First-principles data

compound  symmetry  system  functional  remark  result  measured
tetragonal GeS<sub>2</sub>  I-42d, #122  -  HSE06  -  formation energy -0.38 eV per atom  GeS2 (phase not stated): formation enthalpy -125.4 kJ/mol, or -0.4332 eV/atom (298 K)
cubic VNbPbBaO<sub>6</sub>  F-43m, #216  double counting: following, kelvin: 600  r²SCAN+DMFT at 600 K, paramagnetic  -  paramagnet's largest lasting local moment along one axis by DMFT 1.91 μB  -
monoclinic Ge<sub>3</sub>TeSe<sub>2</sub>  C2/m, #12  -  r²SCAN+rVV10, with independent particles  -  film's extinction coefficient k at 365 nm 2.74; film's refractive index n at 365 nm 3.62  -
tetragonal BeZn<sub>2</sub>Se<sub>2</sub>Br<sub>2</sub>  P-4m2, #115  -  G0W0 with spin-orbit coupling  -  calculated band gap 4.72 eV  -
tetragonal MgPb<sub>4</sub>Se<sub>5</sub>  I4, #79  -  HSE06  -  calculated least direct gap 1.45 eV  -
TiSn6O8  F-43m  -  r2SCAN  -  bulk modulus 34 GPa  -
monoclinic CsCuO<sub>3</sub>  P2<sub>1</sub>/c, #14  -  r²SCAN+U  -  shear modulus 6 GPa; Young's modulus 15 GPa  -
Sr3CaCo4N4  Pmmm  -  HSE06  -  calculated band gap 0.79 eV  -
(010) monoclinic Au<sub>3</sub>Pd<sub>2</sub>Hf surface  C2/m, #12  -  r2SCAN  -  work function 4.74 eV  -
tetragonal SnRuMn  P4/nmm, #129  -  r2SCAN  -  formation energy -0.14 eV per atom  -
Zr4BeB7  Cmm2  -  r2SCAN  -  shear modulus 224 GPa; Young's modulus 505 GPa  -
OsRbO4  I41/a, tetragonal  -  HSE06  -  calculated least direct gap 1.94 eV; calculated band gap with spin-orbit coupling 1.79 eV  -
monoclinic Ag<sub>2</sub>PSe<sub>3</sub>  C2/m, #12  -  r2SCAN  -  calculated band gap 0.93 eV  -
tetragonal BiLaSrTe  P4/mmm, #123  temperature: 300, mass of: Sr, mass: 137.0  Boltzmann equation in the hybrid HSE06, with Sr's mass set to 137  -  share of the lattice thermal conductivity that is tunnelling between modes at 300 K by the Boltzmann equation in HSE06, with one element's mass changed 0.83 %; share of the heat-carrying phonons' scattering that is by four-phonon collisions at 300 K by the Boltzmann equation in HSE06, with one element's mass changed 16.6 %; free path beyond which half of the heat is carried at 300 K by the Boltzmann equation in HSE06, with one element's mass changed 32.5 nm; lattice thermal conductivity along a at 300 K by the Boltzmann equation in HSE06, with one element's mass changed 8.22 W/(m K); lattice thermal conductivity along b at 300 K by the Boltzmann equation in HSE06, with one element's mass changed 8.22 W/(m K); lattice thermal conductivity along c at 300 K by the Boltzmann equation in HSE06, with one element's mass changed 8.22 W/(m K)  -
ScBO3  P21/c  -  r2SCAN  -  density 3.63 g/cm³; energy above competing phases 23 meV/atom; cohesive energy 7.00 eV/atom  ScBO3 (calcite type, R-3c): density 3.45 g/cm³
trigonal Al<sub>3</sub>Co<sub>2</sub>Mn<sub>5</sub>V<sub>2</sub>  P-3m1, #164  -  r²SCAN+DMFT at 600 K with a fixed double counting, paramagnetic, with an assumed rate for phonons  -  resistivity at 600 K by DMFT 217 μΩ cm; Seebeck coefficient at 600 K by DMFT 11 μV/K  -
IrVO4  I41md  -  r²SCAN+U  -  bulk modulus 258 GPa  -
LuNi2CuZn2  Cmmm  -  r2SCAN  -  resistivity at 300 K of a square wire 8 nm wide in r2SCAN 13.7 μΩ cm  -
trigonal TiMn<sub>2</sub>O<sub>6</sub>  P-31m, #162  temperature: 300  r²SCAN+U  without scattering by spins  lattice thermal conductivity in its best direction at 300 K by the Boltzmann equation in r2SCAN+U 16.86 W/(m K); mean lattice thermal conductivity with one isotope of each element at 300 K by the Boltzmann equation in r2SCAN+U 16.11 W/(m K); lattice thermal conductivity along a at 300 K by the Boltzmann equation in r2SCAN+U 16.86 W/(m K); lattice thermal conductivity along b at 300 K by the Boltzmann equation in r2SCAN+U 16.86 W/(m K); lattice thermal conductivity along c at 300 K by the Boltzmann equation in r2SCAN+U 14.35 W/(m K)  -
monoclinic Bi<sub>4</sub>ThAc<sub>3</sub>  C2/m, #12  -  r2SCAN  -  formation energy -1.17 eV per atom  -
AlB2-type HfB2  P6/mmm  spin-orbit: if heavy  the Boltzmann equation for a metal (on r²SCAN's electron-phonon coupling, with PBEsol's spin-orbit correction)  -  phonon-limited resistivity at 300 K 5.58 μΩ cm; phonon-limited resistivity at 300 K along the best direction in r2SCAN, with any correction for spin-orbit coupling 5.28 μΩ cm; ratio of the highest to the lowest resistivity by direction in r2SCAN, with any correction for spin-orbit coupling 1.19; mean free path of electrons at 300 K in r2SCAN, with any correction for spin-orbit coupling 43.8 nm; Drude lifetime of the electrons at 300 K in r2SCAN, with any correction for spin-orbit coupling 41.0 fs; resistivity at 300 K of a square wire 8 nm wide in r2SCAN, with any correction for spin-orbit coupling 28.9 μΩ cm  resistivity 10 μΩ cm
rhombohedral ZrMnF<sub>6</sub>  R-3, #148  -  r²SCAN+U+rVV10  -  density 3.77 g/cm³; energy above competing phases 36 meV/atom  ZrMnF6 (phase not stated): density 3.2 g/cm³ (directly measured density)
tetragonal B<sub>2</sub>AsP  I-42d, #122  carriers: electrons  PBEsol, with HSE06's band energies  not converged  electron mobility along c, where the crystal is tetragonal, trigonal or hexagonal 600 cm²/(V s)  -
Pb2TiGeO6  P4mm  -  HSE06  -  magnetic moment 0.00 μB per atom  -
rhombohedral CuSr<sub>2</sub>Si  R3m, #160  -  r²SCAN+rVV10  -  volume 31.4 Å³ per atom  -
monoclinic Ga<sub>3</sub>ZnGe<sub>2</sub>Te<sub>2</sub>  C2, #5  -  r²SCAN+rVV10  -  density 5.43 g/cm³; energy above competing phases 102 meV/atom; cohesive energy 3.13 eV/atom; states at Fermi level 0.38 per eV per atom  -
cubic TcVTi<sub>2</sub>  Fm-3m, #225  -  r2SCAN  -  shear modulus 67 GPa; Young's modulus 176 GPa  -
cubic Ga  Fm-3m, #225  -  r²SCAN+rVV10  -  magnetic moment 0.00 μB per atom  -
orthorhombic InNa<sub>5</sub>Se<sub>4</sub>  Pbca, #61  -  r²SCAN+rVV10  -  volume 28.6 Å³ per atom  -
trigonal Rh<sub>2</sub>FeCu<sub>3</sub>O<sub>6</sub>  P-3m1, #164  temperature: 300  Boltzmann equation in PET-OMat, on a structure that the potential relaxed and DFT didn't  -  share of the lattice thermal conductivity that is tunnelling between modes at 300 K by the Boltzmann equation in a learned potential 1.21 %; share of the heat-carrying phonons' scattering that is by four-phonon collisions at 300 K by the Boltzmann equation in a learned potential 12.8 %; free path beyond which half of the heat is carried at 300 K by the Boltzmann equation in a learned potential 74.4 nm; lattice thermal conductivity along a at 300 K by the Boltzmann equation in a learned potential 26.30 W/(m K); lattice thermal conductivity along b at 300 K by the Boltzmann equation in a learned potential 26.30 W/(m K); lattice thermal conductivity along c at 300 K by the Boltzmann equation in a learned potential 29.61 W/(m K)  -
tetragonal ZnHgTe<sub>2</sub>  P-4m2, #115  -  HSE06  -  calculated least direct gap 0.90 eV  -
KGaAs4  Pnma  -  r2SCAN  -  formation energy -0.41 eV per atom  -